Si4GeSn3 [Pmm2]
functional: r2SCAN
distance from Ge to its farthest first-shell neighbor: 2.604 Å

La3Y3InGa2Ge3 [C2], +3% isotropic strain within the (001) plane
functional: r2SCAN
distance from Ge to its farthest first-shell neighbor: 2.841 Å
strain perpendicular to the (001) plane: -1.556 %

Li2SnGeSe3S [Cm], +0.8% isotropic strain within the (100) plane
functional: r2SCAN
distance from Ge to its farthest first-shell neighbor: 2.377 Å
strain perpendicular to the (100) plane: -0.765 %

Sn3SiGe4 [Cm], P = 2 GPa
functional: r2SCAN
distance from Ge to its farthest first-shell neighbor: 2.629 Å
volumetric strain: -3.196 %